r²SCAN gives La2Ir4CuSi3 in P-4m2, #115 a plasma frequency ωp of 3.26 eV, an RMS Fermi velocity of 3.69 ×10⁵ m/s, a λ × ρ0 of 18.6 ×10⁻¹⁶ Ω m², an ωp,min of 2.02 eV, a highest plasma frequency ωp in any direction of 3.72 eV and an electrical resistivity times electron mean free path (ρ·λ) for transport along the best axis of 14.8 ×10⁻¹⁶ Ω m².

r²SCAN predicts that YFeGa in C2/m, #12 has an electronic density of states at the Fermi level N(EF) of 0.59 per eV per atom.

r²SCAN+rVV10 predicts that C16H15NO3 in P-1, #2 has a mean Bader atomic volume of carbon of 10.1 Å³, a mean Bader atomic volume of hydrogen of 6.3 Å³, a mean Bader atomic volume of oxygen of 14.6 Å³ and a mean Bader atomic volume of nitrogen of 16.5 Å³.

r²SCAN predicts that Y4Ru2Ag in R-3m, #166 has a ρλ along the worst axis of 23.8 ×10⁻¹⁶ Ω m².

r²SCAN+rVV10 predicts that Sr2NiP in R3m, #160 has a Vzz at the Ni nucleus of 6.73 ×10²¹ V/m², an asymmetry parameter η of the Ni EFG tensor of 0.00, an absolute value of the nuclear quadrupole coupling constant of nickel of 26.4 MHz, a highest ν_NQR(Ni) of 13.2 MHz, a Vzz at the P nucleus of -1.17 ×10²¹ V/m² and an asymmetry parameter η of the P EFG tensor of 0.00.

r²SCAN predicts that K2Li2SiO4 in P-1, #2 has a ΔEf of -2.42 eV per atom.

r²SCAN+rVV10 gives C13H12Br2N4OZn in P-1, #2 a nearest-neighbour bond length d(Zn–Br) of 2.40 angstrom.

r²SCAN gives Ca2RuSn3 in P63/mmc, #194 an electronic density of states N(EF) with SO coupling of 0.13 per eV per atom.

HSE gives LiScOSe in I-4m2, #119 a theoretical direct band gap of 2.65 eV and a theoretical Eg (with SOC) of 1.83 eV.

r²SCAN predicts that Sr5Cu2In in I4/mcm, #140 has a mean Bader atomic volume of strontium of 25.9 Å³, a mean Bader atomic volume of copper of 39.1 Å³ and a mean Bader atomic volume of indium of 71.7 Å³.

r²SCAN gives Ti2CoCu in P4/mmm, #123 a net magnetic moment μ of 0.01 μ_B/atom.

r²SCAN gives Y2MgRh4As3 in P-4m2, #115 an absorptive part ε2 of the interband dielectric function averaged from 800 to 2500 nm of 33.

r²SCAN gives HfTi6Mn2 in C2/m, #12 a ΔEf of -0.05 eV per atom.

r²SCAN gives HoAu2Si2 in I4/mmm, #139 a λ at the reflectance dip of 630 nm and a dip reflectivity R_dip of 47 %.

r²SCAN predicts that K3ReTeO8 in R3m has a nearest-neighbour bond length d(Re–O) of 1.72 angstrom, a nearest-neighbour bond length d(Te–O) of 1.82 angstrom and a nearest-neighbour bond length d(K–O) of 2.65 angstrom.

r²SCAN gives Y3Al in Pmmn, #59 a Vzz at the Al nucleus of 1.04 ×10²¹ V/m², an asymmetry parameter η of the Al EFG tensor of 0.45, an absolute value of the nuclear quadrupole coupling constant of aluminum of 3.69 MHz and a highest ν_NQR(Al) of 1.07 MHz.